Computed values

* BiAgBaS3 (P2_1/m, #11), (010) surface plane, d_slab = 8.2 Å: DFT (PBEsol) conduction band minimum below the vacuum level 3.3 eV
* LiPoO2Br (P2_1/m, #11), (010) surface plane, d_slab = 8.2 Å: BEEF-vdW conduction band minimum below the vacuum level 3.9 eV
* GaPbIO6 (P312), (11-20) surface, 10.3 Å film: optPBE-vdW conduction band minimum below the vacuum level 5.2 eV
* ordered SnSe1.5Te0.5 (Pm, #6), two-dimensional crystal, thickness 1 layer: optB88-vdW (remark: doubtful) conduction band minimum below the vacuum level 5.6 eV
* Rb2PbO3 (Pnma), (100) surface, 9.1 Å film: HSE03 conduction band minimum below the vacuum level 3.3 eV
* RbIF, (101)-oriented film, thickness ≈ 8 Å, indices referred to the ordered cell, Cs substituted for the outermost Rb: DFT (PBEsol) conduction band minimum below the vacuum level 2.4 eV
* ordered Cd0.4Zn0.6S (C2, #5), (100) surface plane, d_slab = 13.2 Å: DFT (PBEsol) conduction band minimum below the vacuum level 4.5 eV
* Hg3Zn2Te5 (Imm2), (100) surface, 8.9 Å film: DFT (r2SCAN) conduction band minimum below the vacuum level 4.0 eV
* V3Ag2S6Se (P-62m, #189), (10-10) surface plane, d_slab = 9.4 Å: DFT (r2SCAN) (remark: doubtful) conduction band minimum below the vacuum level 4.8 eV
* BiInO3 (Pna21), (010) surface, 5.6 Å film: DFT (PBEsol) conduction band minimum below the vacuum level 2.6 eV
* wolframite-type magnesium molybdate, (001) surface plane, d_slab = 9.8 Å: DFT-LDA conduction band minimum below the vacuum level 5.2 eV
* Cd2Pb4S3Se3 (C2/m, #12), (010) surface plane, d_slab = 18.5 Å: MS1 conduction band minimum below the vacuum level 3.7 eV